GFN1-xTB (tight binding) run on Ga2AlP2As in P-3m1, No. 164, under 6 GPa (remark: without LO-TO splitting) finished: ω_max(Γ) = 264 cm^-1
r²SCAN run on Hg2Zn2Se3Te in Cm, No. 8 (remark: doubtful: the gap is so narrow that the bands may be inverted) finished: reciprocal of the direction-averaged inverse hole effective mass = 0.072 mₑ
r²SCAN run on TiCoCu in Cmcm, No. 63 finished: heat of formation = -0.20 eV per atom
r²SCAN run on Li2CdZnSb2 in R3m, No. 160 finished: average electron effective mass = 0.08 mₑ
r²SCAN-L run on MoRhCu in Imm2 finished: electronic DOS in a window of about ±0.2 eV centered on the Fermi energy = 0.680 states/eV per atom, mean Fermi velocity ⟨vF⟩ = 4.319 10⁵ m/s
HSE run on ZrPd5 in Cmmm, No. 65 finished: electronic DOS in a window of about ±0.2 eV centered on the Fermi energy = 0.223 states/eV per atom
r²SCAN run on YTa3Al8 in R3m, No. 160 finished: phonon-limited basal-plane resistivity at 300 K = 49.55 μΩ cm, phonon-limited resistivity along the c axis at 300 K = 58.14 μΩ cm, λ = 0.572, electronic MFP λe (T = 300 K) = 5.067 nm
r²SCAN run on Fe4AsP in Imma, No. 74 (remark: not the ground state) finished: heat of formation = -0.06 eV per atom
SevenNet-0 (machine-learned potential) run on RbBrF2 in P6_3/mmc, No. 194, (0001) in-plane biaxial strain of +1% finished: strain energy Es = 0.319 meV per atom, mean in-plane stress σ∥ (positive = tensile) = 0.181 GPa
r²SCAN run on Mn3Ni in Pm-3m, No. 221 (remark: doubtful) finished: single-crystal elastic constant C44 = 213.5 GPa, Poisson's ratio (Hill) = 0.280, longitudinal sound velocity vl (polycrystalline) = 7.443 km s⁻¹, transverse acoustic velocity vT in polycrystalline form = 4.116 km s⁻¹, elastic Debye temperature θD = 626.3 K
LAK run on ZnHfO3 in R-3, No. 148 finished: theoretical Eg^dir = 4.921 eV
r²SCAN run on CdSnO3 in R3c, No. 161 finished: lattice parameter a = 5.531 angstrom, c-axis lattice parameter = 14.03 angstrom, calculated density = 7.481 g/cc, ⟨dNN⟩ = 2.081 angstrom [experiment: CdSnO3 (perovskite type, Pnma): density 7.615 g/cm³ (X-ray cell volume)]